Calculated properties

- Mg₂HfO₄(100) (C2/m), thickness t = 5.3 Å: HSE electron affinity 1.61 eV